First-principles data

We ran DFT (r2SCAN) on Bi4O12Ti3 in Cc, #9 (T = 300 K) and found that its 50% thermal conductivity accumulation frequency is 103 cm^-1 and its 90% thermal conductivity accumulation frequency is 461 cm^-1. We ran r2SCAN+U on MoO6Zr2 in P-1, #2 (T = 300 K) and found that its 50% thermal conductivity accumulation frequency is 94 cm^-1 and its 90% thermal conductivity accumulation frequency is 239 cm^-1. We ran DFT (r2SCAN) on Ba2La4CuPtO10 in Cmmm (at 300 K) and found that its 50% thermal conductivity accumulation frequency is 54 cm^-1 and its 90% thermal conductivity accumulation frequency is 299 cm^-1. When CeCsTe4 in P4/nbm, #125 (T = 300 K) is calculated with r2SCAN+rVV10, the 50% thermal conductivity accumulation frequency is 27 cm^-1 and the 90% thermal conductivity accumulation frequency is 65 cm^-1. When AsInTeZn in R3m, #160 (T = 300 K) is calculated with r2SCAN+rVV10, the 50% thermal conductivity accumulation frequency is 33 cm^-1 and the 90% thermal conductivity accumulation frequency is 78 cm^-1. When As2La2MnO2Zn in P-4m2, #115 (T = 300 K) is calculated with DFT (r2SCAN), the 50% thermal conductivity accumulation frequency is 62 cm^-1 and the 90% thermal conductivity accumulation frequency is 307 cm^-1. When CrMn2Se6 in C2/m, #12 (T = 600 K) is calculated with r2SCAN+rVV10, the 50% thermal conductivity accumulation frequency is 55 cm^-1 and the 90% thermal conductivity accumulation frequency is 101 cm^-1. We ran r2SCAN+U on CuMn2O8P2 in P-1, #2 (T = 600 K) and found that its 50% thermal conductivity accumulation frequency is 63 cm^-1 and its 90% thermal conductivity accumulation frequency is 178 cm^-1. When BaMnO2Br in Cmcm (at 300 K) is calculated with r2SCAN+U, the 50% thermal conductivity accumulation frequency is 79 cm^-1 and the 90% thermal conductivity accumulation frequency is 322 cm^-1. We ran r2SCAN+U on Ca5Mn4O9 in Cm, #8 (T = 300 K) and found that its 50% thermal conductivity accumulation frequency is 62 cm^-1 and its 90% thermal conductivity accumulation frequency is 238 cm^-1. We ran DFT (r2SCAN) on nalipoite (Li2NaO4P) (T = 600 K) and found that its 50% thermal conductivity accumulation frequency is 74 cm^-1 and its 90% thermal conductivity accumulation frequency is 270 cm^-1. When O'3-NaNiO2 in C2/m, #12 (T = 600 K) is calculated with r2SCAN+U, the 50% thermal conductivity accumulation frequency is 151 cm^-1 and the 90% thermal conductivity accumulation frequency is 343 cm^-1.